Computed values

TeZn, Ge atom occupying a Te lattice site by DD-RSH-CAM => nearest-neighbor Ge-Zn distance (charge state +1) 2.46 Å, Ge dopant offset from the lattice site at q = +1 0.53 Å, nearest-neighbor Ge-Zn distance (charge state 0) 2.42 Å, Ge dopant offset from the lattice site at q = 0 0.29 Å, nearest-neighbor Ge-Zn distance (charge state -1) 2.39 Å, Ge dopant offset from the lattice site at q = -1 0.11 Å